Simulation summary

crystal & case & functional & remark & ¹⁷O QCC (C_Q) [MHz] \\
\hline
amorphous InGaZnO$_{4}$ generated with a cooling rate of 3 K/ps & O atom (bonded to 2 In, 1 Ga and 1 Zn; to 2 In and 1 Ga without the defect; 3.56 Å from the defect) at interstitial H (charge -1; as a hydroxyl; nearest metals Ga at 2.4 Å, Zn at 2.6 Å, Ga at 2.6 Å, In at 2.7 Å and In at 2.9 Å) & LAK on r²SCAN geometries & such values missed their lab check; a learned potential made the glass; metals trap two of the electrons, and in HSE06 such forms are almost never as stable as charge +1; includes a lasting rearrangement of the glass & -1.82 \\